Computed values

Compound	Case	Functional	Remark	Harmonic wavenumber [cm-1]
hydroxylated α-cristobalite SiO2(101) (single silanols, 4.9 OH/nm²)	band of the Zn-O stretch of O bonded to Hf and Zn (one mode per cell) at the reacting site after the step Zn-O-H* + Hf(NMe2)4 → Zn-O-Hf(NMe2)3* + HNMe2 (earlier: ZnMe2 binds at O-H and loses Me as CH4, then H2O replaces the grafted group's Me with OH, releasing CH4), 1.6 nm² surface cell	rev-vdW-DF2	such values missed their lab check in r2SCAN+rVV10; the product may have lower forms	431